Task: estimate the optB88-vdW result for a Rh2 Ta1(010) slab (No. 65) (t_film = 17.9 Å).
Answer: density of states within about 0.2 eV of the Fermi energy 0.591 states/eV per atom

Q: What does HSE06 give for a Ba1 Pt1 Sr1 Zn1(11-20) slab (No. 160) (t_film = 4.4 Å)?
A: The density of states within about 0.2 eV of the Fermi energy is 0.327 states/eV per atom.

Task: estimate the HSE12s result for the (100) surface of Zr6PtPd (I4/mmm) (7.0 Å film).
Answer: density of states within about 0.2 eV of the Fermi energy 1.108 states/eV per atom

Q: What does r2SCAN+D3(BJ)-ATM give for an Al3 Cu1 Y2(11-20) slab (No. 156) (t_film = 6.6 Å)?
A: The density of states within about 0.2 eV of the Fermi energy is 0.688 states/eV per atom.